1. low-density a-InGaZnO$_{4}$ model with ρ = 5.24 g·cm⁻³, Zn atom (bonded to 4 O at 1.94 to 2.00 Å), melt-quench model no. 5, without defects: DFT-r2SCAN (remark: such values missed their lab check; a learned potential made the glass) nuclear quadrupole coupling constant C_Q of ⁶⁷Zn -10.2 MHz, asymmetry parameter of the nuclear quadrupole interaction 0.29